Computed values

With DFT (PBE), we obtain for monoclinic Si2CGe (Pm) (remark: doubtful: it includes the strain energy of another functional's geometry) an E_form of 0.7 eV per atom.
With rev-vdW-DF2, we obtain for hexagonal ordered Cd0.5Hg0.5S (P-6m2) an E_form of -0.2 eV per atom.
With SCAN, we obtain for trigonal ordered MoS0.5SeTe0.5 (P3m1) (P3m1 order with 27% unlike pairs) (remark: doubtful: it includes the strain energy of another functional's geometry) an E_form of -0.6 eV per atom.
Calculations on tetragonal ordered ZnS0.8Se0.2 (I-4m2) with PET-OMAD-S (machine-learned potential) yield an E_form of -0.8 eV per atom.